RPBE//rev-vdW-DF2 run on CH3CH(CH3)C(CH3)CH3* on Al-terminated RuAl(100) (remark: the same calculation in rev-vdW-DF2 missed its lab check) finished: formation energy w.r.t. CH4(g) + H2(g) = 5.07 eV
HISS run on H interstitial near the interface between HfO2/SiO2 and Si0.75Ge0.25(001) strained to Si, 1.0 Å into the Si0.75Ge0.25 from interface 1, the upper (001) face of Si0.75Ge0.25 against SiO2, bonded to 2 Si at charge +1, bonded to 1 Si at charge -1, Fermi level at the VBM of Si0.75Ge0.25, against H2 molecules (remark: one site in one model; probably a metastable form; not checked against measurements) finished: formation energy of the defect with charge q = 0 = 1.72 eV
rev-vdW-DF2 run on atomic C adsorbed on Si-terminated CoSi2(111) precovered with 16.1 Si per nm², simulation cell of 1.12 nm² in the surface plane (remark: this method missed its lab check on clean surfaces; the surface itself rearranges) finished: formation energy w.r.t. CH4(g) + H2(g) = 2.77 eV, change in adsorption energy relative to the clean surface (positive = weaker binding) = -0.06 eV
r²SCAN+rVV10//rev-vdW-DF2 run on C2H5* on Si-terminated NiSi2(111) (remark: the same calculation in rev-vdW-DF2 missed its lab check) finished: formation energy w.r.t. CH4(g) + H2(g) = 0.35 eV
optB88-vdW//rev-vdW-DF2 run on COOH(ads) on Ir(111) (remark: the same calculation in rev-vdW-DF2 missed its lab check) finished: reaction energy to form it from the gases H2O, CH4 and H2 = 0.98 eV
optB88-vdW//rev-vdW-DF2 run on Al(CH3CH(CH3)O)(CH3)* on Al-terminated γ-TiAl(110) (remark: the same calculation in rev-vdW-DF2 missed its lab check) finished: formation energy referenced to solid Al and gas-phase CH4, H2O and H2 = -0.09 eV
optB88-vdW//rev-vdW-DF2 run on NH2N adsorbed on Cu(111) (remark: the same calculation in rev-vdW-DF2 missed its lab check) finished: formation energy w.r.t. NH3(g) + H2(g) = 2.14 eV
optB88-vdW//rev-vdW-DF2 run on Mo(CO)5 bound to the (001) face of β-Mo2N terminated by both molybdenum and nitrogen (remark: the same calculation in rev-vdW-DF2 missed its lab check) finished: formation energy referenced to solid Mo and gas-phase CH4, H2O and H2 = 5.19 eV
rev-vdW-DF2 run on Ru(0001) with adsorbed cyclo-C(CH2CH3)CH2CH2CH2CH2 (remark: this method missed its lab check; some starts fell apart, so it may be short-lived) finished: formation energy w.r.t. CH4(g) + H2(g) = 4.47 eV
RPBE//rev-vdW-DF2 run on CF3CO adsorbed on the Rh(111) surface precovered with 4.0 × 10^14 CO/cm², simulation cell of 1.01 nm² in the surface plane (remark: the same calculation in rev-vdW-DF2 missed its lab check on clean surfaces) finished: reaction energy of formation from gaseous H2O, CH4, HF and H2 = 5.32 eV, change in adsorption energy relative to the clean surface (positive = weaker binding) = 0.22 eV
r²SCAN+rVV10//rev-vdW-DF2 run on CH3CH(CH3)NCHCHNC(CH3)CH3 adsorbed on the Al/Co-terminated CoAl(110) surface (remark: the same calculation in rev-vdW-DF2 missed its lab check; the slab's lower magnetic state isn't used) finished: reaction energy to form it from the gases CH4, NH3 and H2 = 6.44 eV
RPBE//rev-vdW-DF2 run on CH2CH(CH2)O adsorbed on Mo(321) (remark: the same calculation in rev-vdW-DF2 missed its lab check) finished: reaction energy to form it from the gases CH4, H2O and H2 = 2.39 eV
r²SCAN run on an interstitial O2 molecule in amorphous InGaZnO4 (cooled at 3 K/ps), at a site beside a void where it rests at charge 0 as a triplet O2 molecule, with O bonded to no metal, and O bonded to no metal, Fermi level at the conduction band minimum, against O2 gas (remark: a learned potential made the glass; not checked against measurements, and a related check on crystals missed; without dispersion; one site in one model) finished: formation energy at charge 0 = 0.79 eV, formation energy at charge -1 = 0.52 eV, formation energy at charge -2 = 0.00 eV
HSE06 run on nitrogen-on-oxygen substitutional defect in amorphous indium-gallium-zinc oxide (In:Ga:Zn molar ratio of 2:2:1), O site, d(O–Ga) = 1.82, 1.86 Å and d(O–Zn) = 1.95 Å in the pristine structure, EF = E_CBM, chemical potentials from ½N2 and ½O2 (remark: a learned potential made the glass; not checked against measurements, and a related check on crystals missed; one site in one model) finished: formation energy at charge +1 = 5.41 eV, formation energy at charge -1 = 4.35 eV
optB88-vdW//rev-vdW-DF2 run on SiN(C(CH3)(NCH3))(CH3)(ad) on the nickel (111) crystal face (remark: the same calculation in rev-vdW-DF2 missed its lab check) finished: reaction energy of formation from gaseous CH4, NH3, SiH4 and H2 = 2.17 eV
rev-vdW-DF2 run on CH3CH2CH2C adsorbed on Si-terminated ZrSi2(021) (axes c < a < b) (remark: this method missed its lab check) finished: formation energy w.r.t. CH4(g) + H2(g) = 2.54 eV